{"formula": "SnAlMn", "sg": "#62", "xc": "PET-OMat-S (machine-learned potential)", "B_0 [GPa]": 118}
{"formula": "ordered LiGaSe0.5Te1.5", "sg": "#5", "xc": "DFT (r2SCAN)", "B_0 [GPa]": 32}
{"formula": "Al2InSbAs2", "sg": "#156", "xc": "DFT (PBEsol)", "B_0 [GPa]": 59}
{"formula": "LiZr5", "sg": "#123", "xc": "DFT (PBEsol)", "B_0 [GPa]": 59}
{"formula": "In4PAsN2", "sg": "#111", "xc": "PET-OMAD-S (machine-learned potential)", "B_0 [GPa]": 84}
{"formula": "Rb2CsI3", "sg": "#164", "xc": "DFT (LDA)", "B_0 [GPa]": 18}
{"formula": "Cd2Zn4S3Se3", "sg": "P3m1", "xc": "DFT (PBEsol)", "B_0 [GPa]": 64}
{"formula": "Mo3W2Nb4", "sg": "#164", "xc": "MACE-MPA-0 (machine-learned potential)", "B_0 [GPa]": 272}